Calculated properties

According to HSE12s, CaScS2 (R-3m) has a c13 of 53.59 GPa, a c33 of 147.8 GPa, a c44 of 71.96 GPa, a νH of 0.218, a polycrystalline longitudinal sound velocity of 7.186 km s⁻¹ and a S-wave velocity of the polycrystalline material of 4.316 km s⁻¹.
At the HISS level, LiAgGa2Se4 (I-4) shows a c13 of 42.00 GPa, a c33 of 65.01 GPa, a c44 of 29.80 GPa, a νH of 0.313, a polycrystalline longitudinal sound velocity of 3.957 km s⁻¹ and a S-wave velocity of the polycrystalline material of 2.066 km s⁻¹.
At the PBEsol level, ScHfP2 (R-3m) shows a c13 of 91.28 GPa, a c33 of 199.4 GPa, a c44 of 108.9 GPa, a νH of 0.241, a polycrystalline longitudinal sound velocity of 5.921 km s⁻¹ and a S-wave velocity of the polycrystalline material of 3.457 km s⁻¹.
According to PBEsol, LiVC2O6 (R-3) has a c13 of 33.12 GPa, a c33 of 104.6 GPa, a c44 of 26.66 GPa, a maximum site-projected spin moment of 1.625 μB, a νH of 0.260 and a polycrystalline longitudinal sound velocity of 6.435 km s⁻¹.
According to HSE06, LiCa2AlSe4 (I-4) has a c13 of 31.13 GPa, a c33 of 32.17 GPa, a c44 of 16.08 GPa, a νH of 0.376, a polycrystalline longitudinal sound velocity of 3.864 km s⁻¹ and a S-wave velocity of the polycrystalline material of 1.725 km s⁻¹.
According to PBEsol, Hf2MoIn (P4/mmm) has a c13 of 106.0 GPa, a c33 of 157.3 GPa, a c44 of 69.64 GPa, a νH of 0.309, a polycrystalline longitudinal sound velocity of 4.201 km s⁻¹ and a S-wave velocity of the polycrystalline material of 2.208 km s⁻¹.
At the PBEsol level, Ta4RuFe3 (P4/mmm) shows a c13 of 200.8 GPa, a c33 of 342.8 GPa, a c44 of 76.93 GPa, a maximum site-projected spin moment of 1.278 μB, a νH of 0.363 and a polycrystalline longitudinal sound velocity of 4.898 km s⁻¹.
According to HSE12, Ta2Re (I4/mmm) has a c13 of 163.9 GPa, a c33 of 446.7 GPa, a c44 of 150.5 GPa, a νH of 0.259, a polycrystalline longitudinal sound velocity of 5.151 km s⁻¹ and a S-wave velocity of the polycrystalline material of 2.936 km s⁻¹.